{"formula": "Ca2P2S6(100)", "sg": "P2_1/c, no. 14", "case": "S-terminated, with S and Ca beneath, from the bulk band edges", "xc": "HSE06", "E_vac − E_CBM [eV]": 2.49}
{"formula": "B6GaO18Sr6Y(31-42)", "sg": "R-3, no. 148", "case": "terminated by Sr (out of Sr3B3O4), with O, a half-occupied layer of O, a half-occupied layer of O, Sr2B3O4 (out of Sr3B3O4) and 2 O beneath, from the bulk band edges", "xc": "HSE06", "E_vac − E_CBM [eV]": 0.09}
{"formula": "C8H16FeN4Na2O4S2", "sg": "P21/c", "case": "(100) surface, ending in H0.5O0.5 (out of HON) over 0.5 H (out of 2 H), half a plane of Na, 1.5 H (out of 2 H), H0.5O0.5N (out of HON) and H, from the bulk band edges", "xc": "r2SCAN+rVV10", "ionization energy [eV]": 5.21}
{"formula": "Cu2HgSiSe1.5S2.5", "sg": "Pmn2_1, no. 31", "case": "randomly mixed alloy", "xc": "r2SCAN", "mean nearest-neighbour Cu–Se distance [Å]": 2.43, "mean nearest-neighbour Cu–S distance [Å]": 2.30, "mean nearest-neighbour Hg–Se distance [Å]": 2.65, "mean nearest-neighbour Hg–S distance [Å]": 2.60, "mean nearest-neighbour Si–Se distance [Å]": 2.29, "mean nearest-neighbour Si–S distance [Å]": 2.15}
{"formula": "Pb3(PO4)2", "sg": "C2/c", "xc": "r2SCAN+rVV10", "monolayer ionization potential [eV]": 5.55, "electron affinity of an isolated layer [eV]": 1.46, "layer thickness z_max − z_min from atomic coordinates [Å]": 4.73, "bulk interlayer spacing [Å]": 6.71, "closest interlayer contact distance [Å]": 2.73}
{"formula": "ZnGa2O4", "sg": "Imma", "case": "Si on Ga's site, site 4e at 0 0.25 0.63", "xc": "HSE06", "(+/0) thermodynamic transition level above the valence band edge [eV]": 3.34, "(+/0) thermodynamic transition level below the conduction band edge [eV]": 0.03}
{"formula": "V8Zn(101)", "sg": "I4/mmm, no. 139", "case": "terminated by 3 V, with V2Zn beneath", "xc": "r2SCAN", "surface formation energy [J m-2]": 2.42}
{"formula": "titanium dioxide-II", "case": "Cr on the Ti site (Cr_Ti)", "xc": "HSE06", "(2+/+) thermodynamic transition level above the valence band edge [eV]": 0.90, "(2+/+) thermodynamic transition level below the conduction band edge [eV]": 3.29, "(+/0) thermodynamic transition level above the valence band edge [eV]": 1.15, "(+/0) thermodynamic transition level below the conduction band edge [eV]": 3.05, "(0/-) thermodynamic transition level above the valence band edge [eV]": 1.54, "(0/-) thermodynamic transition level below the conduction band edge [eV]": 2.66}
{"formula": "Sr2B5O9(OH)·H2O", "sg": "P1, no. 1", "case": "H self-interstitial (H_i)", "xc": "r2SCAN with HSE06 band edges", "(+/-) thermodynamic transition level above the valence band edge [eV]": 4.01, "(+/-) thermodynamic transition level below the conduction band edge [eV]": 2.94}
{"formula": "Lu6Ge4O17", "sg": "P2/c", "case": "(10-2) surface, ending in O over half a plane of O and Lu", "xc": "r2SCAN", "change in distance of the outermost O atoms from the slab midplane on relaxation [Å]": 0.01}
{"formula": "ordered Mg0.5Hg0.25Cd0.25Se", "sg": "I-42m, no. 121", "case": "In on the Cd site (In_Cd)", "xc": "r2SCAN+rVV10 with HSE06 band edges", "(+/0) thermodynamic transition level above the valence band edge [eV]": 1.96, "(+/0) thermodynamic transition level below the conduction band edge [eV]": 0.02}
{"formula": "Ga2GeTe(001)", "sg": "I-42d, no. 122", "case": "terminated by a half-occupied layer of Ga, with GeTe beneath, from the bulk band edges", "xc": "r2SCAN+rVV10", "ionization energy [eV]": 4.62}
{"formula": "La1.75Gd0.25O3", "sg": "Ia-3", "case": "random alloy", "xc": "r2SCAN", "mean nearest-neighbour La–O distance [Å]": 2.44, "mean nearest-neighbour Gd–O distance [Å]": 2.36}
{"formula": "chalcopyrite ZnSnAs2", "sg": "I-42d", "case": "(001) surface, ending in half a plane of As over ZnSn, from the bulk band edges", "xc": "r2SCAN+rVV10", "ionization energy [eV]": 5.07}
{"formula": "B2 PdAl", "sg": "Pm-3m", "case": "(100) surface, ending in half a plane of Pd over Al", "xc": "r2SCAN", "directionally averaged tensile surface stress [N/m]": 2.0}
{"formula": "rutile germanium dioxide", "case": "Si–Si defect pair (Si_Ge–Si_Ge)", "xc": "r2SCAN", "minimum computed energy of the pair at 4.41 Å relative to the pair at its shortest separation (total charge 0) [eV]": -0.04}